r²SCAN run on c-GaN with 10^16.5 cm⁻³ of Mg incorporated during growth (1400 °C, anion share 1, 10^0 bar hydrogen) and a subsequent anneal at 800 °C (remark: hydrogen from H2 or its compound with the anion, whichever gives it the lower chemical potential) finished: Fermi energy at room temperature = 0.211 eV, acceptor binding energy = 0.127 eV